Σ3 (111) twin boundary in molybdenum with nitrogen replacing the host atom at one spacious site per 2 boundary unit cells by r2SCAN (our DFT code, on a learned potential's structure, mesh ang: 32) => segregation energy per defect -1.38 eV, boundary energy 1.44 J/m²
a Σ5(310) grain boundary in Cu, second form, with C in hole 2 and S for its tight atom by PET-MAD (a learned potential, grain ang: 15, relaxed ang: 11) => segregation energy per defect -0.46 eV, boundary energy 0.56 J/m², excess volume 1.27 Å
(10-11) boundary between ruthenium grains with interstitial carbon impurities in cavities 1 and 2 by LDA (VASP, on a learned potential's structure, mesh ang: 32) => segregation energy per defect -0.48 eV, boundary energy -0.55 J/m²
Σ13(134) GB in Mo containing an interstitial C impurity in cavity 1 by r2SCAN => segregation energy per defect -1.71 eV, excess volume 0.299 Å
Σ11(113) grain boundary in Mo with vacancies at both the loose site and the tight site by r2SCAN => segregation energy per defect -3.03 eV, boundary energy 2.045 J/m², excess volume 0.302 Å, specific resistance 0.833 fΩ m²
Σ5(210) GB in Ir with interstitial S at site 1 by r2SCAN => segregation energy per defect -1.68 eV, boundary energy -0.0100 J/m², excess volume 0.963 Å, specific resistance 0.852 fΩ m²
Rh Σ11(332) GB (configuration 2, 2× supercell) with interstitial S at site 1 by PET-MAD (a learned potential, grain ang: 20, relaxed ang: 14) => segregation energy per defect -2.54 eV, excess volume 0.356 Å
(10-15) ruthenium grain boundary containing an interstitial oxygen impurity in cavity 1 by r2SCAN => segregation energy per defect -2.30 eV, boundary energy 0.79 J/m², excess volume 0.441 Å, specific resistance 0.846 fΩ m²
W Σ3(111) GB + C (interstitial, site 1) by r2SCAN (our DFT code, on a learned potential's structure, mesh ang: 24) => segregation energy per defect -2.66 eV, boundary energy 0.23 J/m²
(10-11) ruthenium grain boundary containing a substitutional sulfur impurity at its spacious site by r2SCAN => segregation energy per defect -0.56 eV, boundary energy -0.11 J/m², excess volume 1.21 Å, specific resistance 0.586 fΩ m²
(10-13) grain boundary in Ru with a vacancy at the expanded site by r2SCAN (our DFT code, on a learned potential's structure, mesh ang: 45) => segregation energy per defect -0.239 eV, boundary energy 2.697 J/m²
Σ17(410) Mo GB with S_Mo at the loose site by r2SCAN => segregation energy per defect -2.27 eV, excess volume 0.661 Å
O-doped Cu Σ13(134) GB (O_Cu at the open site + vacancy at the tight site) by r2SCAN => segregation energy per defect -0.828 eV, boundary energy 0.723 J/m², excess volume 0.737 Å, specific resistance 0.759 fΩ m²
Σ9(221) boundary in iridium with chlorine replacing the host atom at the tightly packed site by r2SCAN (our DFT code, on a learned potential's structure, mesh ang: 32) => segregation energy per defect -1.93 eV, boundary energy -0.0900 J/m²
Σ5(310) GB in Co with interstitial C at site 1 by r2SCAN => segregation energy per defect -0.9 eV, boundary energy 0.62 J/m², excess volume 0.232 Å, specific resistance 0.87 fΩ m²
Ir Σ9(221) grain boundary with a vacancy at the loose site by r2SCAN (VASP, on a learned potential's structure, cutoff ev: 450, mesh ang: 32) => segregation energy per defect -1.30 eV, boundary energy 1.50 J/m²
Σ13(320) copper grain boundary containing one spacious-site vacancy and one compressed-site vacancy per 2-fold cell by r2SCAN => segregation energy per defect -1.14 eV, boundary energy 0.876 J/m², excess volume 0.280 Å, specific resistance 0.123 fΩ m²
Σ19(331) grain boundary in Cu with substitutional S at the loose site (2-fold supercell) by r2SCAN => segregation energy per defect -0.74 eV, boundary energy 0.49 J/m², excess volume 0.760 Å, specific resistance 0.658 fΩ m²
a Σ3(111) grain boundary in Mo with O for its roomy atom, in a 2-fold cell by HSE06 (our DFT code, on a learned potential's structure, coarse mesh) => segregation energy per defect -2.25 eV, boundary energy 1.38 J/m²
Σ3(112) GB in W with Si segregated to the small-volume substitutional site by r2SCAN (our DFT code, on a learned potential's structure, mesh ang: 24, spin orbit: True) => segregation energy per defect -0.36 eV, boundary energy 0.38 J/m²
(10-11) ruthenium grain boundary containing an interstitial chlorine impurity in cavity 2 by LDA (VASP, on a learned potential's structure, mesh ang: 32) => segregation energy per defect -1.19 eV, boundary energy -0.82 J/m²
Σ17(223) grain boundary in Ir with C in hole 3 and N for its roomy atom and P for its tight atom by r2SCAN (VASP, on a learned potential's structure, mesh ang: 32) => segregation energy per defect -0.65 eV
Σ11(332) grain boundary in W with substitutional F at the loose site and substitutional H at the tight site by r2SCAN => segregation energy per defect -1.23 eV, excess volume 1.36 Å
Mo Σ5(310) grain boundary with substitutional B at the tight site by r2SCAN => segregation energy per defect -3.84 eV, excess volume 0.470 Å